DFT results

When tetragonal CePd2Ga2 intermetallic [P4/nmm] is calculated with r2SCAN meta-GGA, the density is 8.50 g/cm³, the E_compound − E_competing phases is -7 meV atom⁻¹, the cohesion energy is 4.40 eV/atom and the DOS at the Fermi level is 0.68 per eV per atom. We ran r2SCAN+rVV10 on Ag3BiSe3 [R3c] and found that its density is 7.61 g/cm³, its E_compound − E_competing phases is 46 meV atom⁻¹ and its cohesion energy is 3.08 eV/atom. We ran r2SCAN meta-GGA on monoclinic magnesium aluminum oxide Mg5Al7O16 [P2/m] and found that its density is 3.49 g/cm³, its E_compound − E_competing phases is 56 meV atom⁻¹, its cohesion energy is 5.94 eV/atom and its DOS at the Fermi level is 0.22 per eV per atom. When monoclinic Pd5Sn7 intermetallic [C2] is calculated with r2SCAN meta-GGA, the density is 8.83 g/cm³, the E_compound − E_competing phases is 43 meV atom⁻¹, the cohesion energy is 3.99 eV/atom and the DOS at the Fermi level is 0.33 per eV per atom. We ran r2SCAN meta-GGA on orthorhombic hafnium zirconium oxide HfZr2O6 [Pnnm] and found that its density is 6.61 g/cm³, its E_compound − E_competing phases is 56 meV atom⁻¹ and its cohesion energy is 7.57 eV/atom. When 1T-MoS2 [P-3m1] is calculated with optB86b-vdW, the density is 5.02 g/cm³, the E_compound − E_competing phases is 270 meV atom⁻¹ and the DOS at the Fermi level is 0.42 per eV per atom. When MoS2 (hexagonal, P63/mmc) is measured, the density is 4900 kg/m³ (natural molybdenite). When K3SbO4 [P2/c] is calculated with r2SCAN meta-GGA, the density is 3.88 g/cm³, the E_compound − E_competing phases is 37 meV atom⁻¹ and the cohesion energy is 3.76 eV/atom. We ran HSE06 hybrid DFT on monoclinic Ba3CaCr4(PO4)8 [C2] and found that its density is 3.77 g/cm³ and its E_compound − E_competing phases is 47 meV atom⁻¹. We ran r2SCAN meta-GGA on tetragonal platinum germanide Pt3Ge [I4/mcm] and found that its density is 17.88 g/cm³, its E_compound − E_competing phases is 13 meV atom⁻¹, its cohesion energy is 5.54 eV/atom and its DOS at the Fermi level is 0.17 per eV per atom. When Sc6FeAl2 [P-62m] is calculated with r2SCAN meta-GGA, the density is 3.30 g/cm³, the E_compound − E_competing phases is 73 meV atom⁻¹, the cohesion energy is 4.22 eV/atom and the DOS at the Fermi level is 0.78 per eV per atom. When trigonal Sc2CoAgSn2 intermetallic [P3m1] is calculated with r2SCAN+rVV10, the density is 6.92 g/cm³, the E_compound − E_competing phases is 41 meV atom⁻¹, the cohesion energy is 4.39 eV/atom and the DOS at the Fermi level is 0.52 per eV per atom. We ran r2SCAN+rVV10 on rutile TiO2 [P42/mnm] (NM calculation) and found that its density is 4.28 g/cm³ and its cohesion energy is 6.90 eV/atom. Experiment gives TiO2 (rutile, P42/mnm) a density of 4.25 g/cm³ and a cohesive energy of 458 kcal/mol. We ran r2SCAN meta-GGA on cubic Ti2TcRh intermetallic [Fm-3m] and found that its density is 8.41 g/cm³, its E_compound − E_competing phases is -44 meV atom⁻¹, its cohesion energy is 6.06 eV/atom and its DOS at the Fermi level is 0.28 per eV per atom. We ran r2SCAN meta-GGA on tetragonal Hf2Pt3Zn intermetallic [P4mm] and found that its density is 16.36 g/cm³, its E_compound − E_competing phases is 21 meV atom⁻¹, its cohesion energy is 6.25 eV/atom and its DOS at the Fermi level is 0.30 per eV per atom. When WTe2 [Pmn21] is calculated with optB86b-vdW, the density is 9.32 g/cm³, the E_compound − E_competing phases is -68 meV atom⁻¹ and the DOS at the Fermi level is 0.19 per eV per atom. When it is measured, the density is 9.43 g/cm³. We ran r2SCAN meta-GGA on cubic lanthanum boride LaB12 [Fm-3m] and found that its density is 4.02 g/cm³, its E_compound − E_competing phases is 149 meV atom⁻¹, its cohesion energy is 6.21 eV/atom and its DOS at the Fermi level is 0.08 per eV per atom.